crystal & space group & case & method & result \\
\hline
Mg3CdS4 & P-43m & -2.25% uniaxial strain along [001] & DFT-r2SCAN & lowest zone-centre optic mode frequency (negative when imaginary) 82.46 1/cm; mean κ$_{lat}$ (T = 300 K) 12.28 W m-1 K-1; κ$_L$ perpendicular to c at room temperature 12.32 W m-1 K-1; c-axis component of the lattice thermal conductivity tensor at room temperature 12.18 W m-1 K-1; average κ$_L$ at room temperature (isotopically pure) 12.71 W m-1 K-1 \\
Ag$_2$InGaTe$_4$ & I-42m, #121 & - & DFT-r2SCAN & lowest zone-centre optic mode frequency (negative when imaginary) 32.58 1/cm \\
Hf$_6$N$_2$O & P-31m, #162 & P = 5 GPa & DFT-PBEsol & lowest zone-centre optic mode frequency (negative when imaginary) 100.8 1/cm \\
MgBe$_2$SeS$_2$ & Cc, #9 & +1.2% [001] uniaxial strain & CHGNet 0.3.0+D3(BJ) (machine-learned potential) & lowest zone-centre optic mode frequency (negative when imaginary) 87.73 1/cm \\
In$_7$N$_2$P$_4$As & R3m, #160 & [11-20] axis strained by -2.25%, remaining dimensions unchanged & DFT-r2SCAN & lowest zone-centre optic mode frequency (negative when imaginary) 28.15 1/cm \\
BaSrMgB$_2$S$_6$ & Cm, #8 & -1% equibiaxial strain in (100) & DFT-PBEsol & lowest zone-centre optic mode frequency (negative when imaginary) -51.70 1/cm; average ε$_∞$ 5.414; direction-averaged n(0) 2.327 \\
HP-clinoenstatite magnesium metasilicate & - & -2.25% equibiaxial strain in (001) & PET-OMat-S (machine-learned potential) & lowest zone-centre optic mode frequency (negative when imaginary) 163.8 1/cm \\
Hf4RhIn & P4/mmm & -2.4% biaxial strain in the (001) plane & DFT-r2SCAN & lowest zone-centre optic mode frequency (negative when imaginary) 54.50 1/cm \\
gold(I) bromide & Cmme, #67 & - & rVV10 & lowest zone-centre optic mode frequency (negative when imaginary) 46.99 1/cm \\
zirconium ditelluride & R-3m, #166 & [11-20] axis strained by +2.4%, remaining dimensions unchanged & rVV10 & lowest zone-centre optic mode frequency (negative when imaginary) 89.58 1/cm \\
RbSrBi & P4/nmm, #129 & - & DFT-PBEsol & lowest zone-centre optic mode frequency (negative when imaginary) 30.52 1/cm \\
ilmenite-type magnesium metagermanate & R-3, #148 & +1.5% equibiaxial strain in (10-10) & DFT-HSE06 & lowest zone-centre optic mode frequency (negative when imaginary) 198.1 1/cm \\